Calculated properties

amorphous SiO2 with 4.1×10¹⁴ OH/cm², RuO4 adsorbed on a full inhibitor layer of CF3COOH (bound by CF3COOH + OH* → C2O2F3* + H2O; 3.4 per nm²), less one molecule per cell,, 1.45 nm² supercell by transition-state theory on r2SCAN+rVV10 (remark: not checked against measurements; one patch of a glass that a learned potential made; the slab has a lower form; with estimated vibrations) → molecular desorption activation energy from the local Arrhenius slope at 250 °C 0.42 eV, lg(A/s⁻¹) for desorption of the undissociated molecule, T = 250 °C 15.4, lg(k_des/s⁻¹), molecular desorption, T = 150 °C 10.4, lg(k_des/s⁻¹), molecular desorption, T = 250 °C 11.4, lg(k_des/s⁻¹), molecular desorption, T = 350 °C 12.0